With r2SCAN+rVV10, we obtain for the etch step (*Si)(*SiH)2Si• + SF6(g) → (*Si)(*SiH)2SiF + SF5(g) (the dangling bond taking F from SF6) on H-Si(110) surface with each top Si atom singly terminated (1.25 nm² cell) a change in outward dipole moment per cell from the initial surface to the transition state of -0.22 e Å, a net charge on the reacting Si atom at the transition state from Hirshfeld population analysis of 0.08 e, a net charge on the reacting S atom at the transition state from Hirshfeld population analysis of 0.61 e, a net charge on the reacting F atom at the transition state from Hirshfeld population analysis of -0.14 e and a shift in the out-of-plane dipole per cell relative to the pre-step surface (positive toward vacuum, after reaction and loss of any volatile product) of -0.09 e Å.